Within r²SCAN, bromine trapped by the nitrogen vacancy in dititanium nitride (P42/mnm) (Br next to 6 Ti) (remark: not checked against measurements) is found to have an E_b of interstitial Br to the vacancy (no ZPE, E_b > 0 for attraction) of 1.85 eV and an E_bind(Br_i–vacancy) incl. ZPE (attraction positive) of 1.85 eV.
Within r2SCAN+rVV10 on rescaled r2SCAN geometries, bromine trapped by the silicon vacancy in trimolybdenum silicide (Pm-3n) (Br next to 12 Mo) (remark: not checked against measurements; the small cell strains the interstitial, raising its energy) is found to have an E_b of interstitial Br to the vacancy (no ZPE, E_b > 0 for attraction) of 8.41 eV and an E_b(Br–vacancy) for interstitial Br (positive = bound, incl. r²SCAN ZPE) of 8.44 eV.